Calculated properties

With PBEsol+SOC, we obtain for a (001) slab of cerium gallate (Pnma) (film thickness 5.4 Å) a near-Fermi-level density of states (DOS, window half-width ≈ 0.2 eV) of 1.569 states/eV per atom, a highest spin moment of any atom of 0.835 μ_B and a maximum absolute local orbital moment of 0.989 μ_B.
Calculations on Sc6RuTe2 (P-62m) with r2SCAN yield a near-Fermi-level density of states (DOS, window half-width ≈ 0.4 eV) of 0.900 states/eV per atom.
Calculations on the Ba<sub>Rb</sub> defect (7-fold site) in Rb<sub>2</sub>LiAsO<sub>4</sub> (P2<sub>1</sub>) (1-in-8 replacement) with HLE16 yield a calculated widest gap in the density of states around E<sub>F</sub> of 1.747 eV and a calculated HOMO-LUMO gap of 1.413 eV.
Calculations on In<sub>5</sub>AuSc (P4/mmm) with r2SCAN yield a near-Fermi-level density of states (DOS, window half-width ≈ 0.4 eV) of 0.419 states/eV per atom.
Calculations on Mg4B15Ge (P1) (close pair) with r2SCAN yield a minimum Ge–Ge separation of 2.395 Å.
With PET-OMat-S (machine-learned potential), we obtain for the v<sub>Zn</sub>[0] defect (site 3 of 3) in Zn<sub>3</sub>HgMg<sub>2</sub>S<sub>6</sub> (Cm) (relative to the pure elements, supercell of 36 atoms) a formation energy E<sub>f</sub> of 3.7 eV.
Calculations on the S<sub>P</sub> defect (next to 6 Hf and 3 Os) in OsHfP (P31m) (1/9 substitution) with SCAN+rVV10 yield a near-Fermi-level density of states (DOS, window half-width ≈ 0.4 eV) of 0.402 states/eV per atom.
With HISS, we obtain for Cd4HgSeTe4 (Cm) a calculated energy band gap of 1.1 eV.